Calculated properties

- CdZnTe2 in Pmc21, (110) surface, 3.8 Å film: hybrid DFT (HSE06) computed smallest valence-to-conduction band gap at the same k-point 2.749 eV
- ZrTiSn, (001) film, about 8 Å thick (on the ordered crystal's own axes): hybrid DFT (HSE06) computed E<sub>g</sub> 0.00 eV
- Sr<sub>2</sub>Pd<sub>4</sub>P<sub>3</sub>Sb in P-4m2, #115, Cd<sub>Sb</sub> center, 1 in 4: DFT (r2SCAN) cell length a 4.326 Å, unit-cell edge length c 10.30 Å, ⟨d⟩ from the doped site to its 4 NNs 2.670 Å, volume change per atom -0.516 %
- FeCoPd<sub>2</sub> in I4/mmm, #139: DFT-PBEsol net magnetization 1.38 μB/atom
- Y2HfRh2 in P4/mbm, (100) surface, 13.9 Å film: DFT (LDA) average DOS within approximately ±0.2 eV of the Fermi level 1.022 states/eV per atom
- LaTa<sub>2</sub>Fe<sub>3</sub> in P4/mmm, #123: PET-OMat-S (machine-learned potential) (remark: without LO-TO splitting) maximum zone-center phonon frequency (no LO-TO splitting) 261 cm-1
- ZrNi2Cu in I4/mmm, (100) surface, 7.6 Å film: HSE03+SOC average DOS within approximately ±0.2 eV of the Fermi level 0.724 states/eV per atom
- normal spinel NiAl<sub>2</sub>O<sub>4</sub>: hybrid DFT (HSE06) largest local spin magnetic moment μ<sub>spin</sub> 1.718 Bohr magnetons
- CrRh<sub>8</sub> in I4/mmm, #139, (1 1 0) face, 11.3 Å film: vdW-DF-C09 (remark: doubtful: it includes the strain energy of another functional's geometry) surface energy 2.98 J/m^2
- Mg<sub>6</sub>W<sub>3</sub>O<sub>14</sub>N in P1, #1, far pair: DFT (r2SCAN) (remark: doubtful: the reference from which the result counts may be unsound) pair association energy (negative favors association) 0.373 eV
- RbGaPH in P3m1, Ba substituting for Rb, 1 in 9: DFT (r2SCAN) computed widest gap in the density of states around E<sub>F</sub> 1.662 eV, computed ε(lowest unoccupied) − ε(highest occupied) 0.000 eV
- ScZrSe in P4/nmm, #129, (1 0 1) face, 10.4 Å film: TM vacuum work function 3.57 eV
- Ba<sub>2</sub>Au<sub>3</sub>Si in Pmm2, #25, Va<sub>Si</sub> (q = 0) center, 24-atom cell: TM average DOS within approximately ±0.4 eV of the Fermi level 0.549 states/eV per atom
- Fe3Si in P63/mmc, (0001) surface, 4.1 Å film: vdW-DF-C09 net magnetization 1.38 μB/atom
- Ti<sub>4</sub>SiBi<sub>2</sub> in I4/mcm, #140: DFT-PBEsol average DOS within approximately ±0.4 eV of the Fermi level 1.009 states/eV per atom, polycrystalline shear modulus in the Voigt-Reuss-Hill approximation 56.91 GPa, modulus of elasticity (Hill average) 142.1 GPa, elastic tensor component C<sub>11</sub> 164.6 GPa, elastic tensor component C<sub>12</sub> 48.45 GPa, elastic tensor component C<sub>13</sub> 55.90 GPa
- Pt<sub>3</sub>SSe<sub>2</sub>Te<sub>3</sub> in Cm, #8, atomically thin sheet, 1 layer: rev-vdW-DF2 (remark: doubtful: it includes the strain energy of another functional's geometry) formation energy from the elements -0.17 eV/atom
- Ti<sub>2</sub>TaNbC<sub>4</sub> in P4mm, #99, Hf<sub>Ti</sub> center (site 1 of 2), 1 in 8: DFT (r2SCAN) average DOS within approximately ±0.4 eV of the Fermi level 0.265 states/eV per atom
- Mg2Cu2HfSiO8 in C2/m: MACE-MPA-0 (machine-learned potential) bulk modulus B 139 GPa
- Al<sub>4</sub>NP<sub>3</sub> in R3m, #160: DFT-PBEsol (remark: without LO-TO splitting) maximum zone-center phonon frequency (no LO-TO splitting) 679 cm-1
- TiIrCo4 in F-43m: DFT-PBEsol average DOS within approximately ±0.4 eV of the Fermi level 1.273 states/eV per atom, spin polarisation in the vicinity of the Fermi level -51.57 %, largest local spin magnetic moment μ<sub>spin</sub> 1.446 Bohr magnetons
- MgZn<sub>2</sub>S<sub>2</sub>Te in Imm2, #44, (0 1 0) face, 10.2 Å film: SevenNet-l3i5 (machine-learned potential) surface energy 0.37 J/m^2
- Zr<sub>10</sub>Si<sub>7</sub> in P-31m, #162, Sn<sub>Si</sub> center (6-fold site), 1 in 21: BEEF-vdW average DOS within approximately ±0.4 eV of the Fermi level 0.635 states/eV per atom
- TaNbMoP<sub>3</sub> in Amm2, #38, (0 1 0) face, 4.9 Å film: DFT-PBEsol (remark: doubtful: the cells may differ in a second way, such as a distortion that only some of them made, so their differences needn't come from the stated change) surface energy 2.54 J/m^2
- SnGe<sub>5</sub>Se<sub>3</sub>S<sub>3</sub> in Cm, #8: PET-OMat-S (machine-learned potential) Debye temperature derived from elastic moduli 229.7 K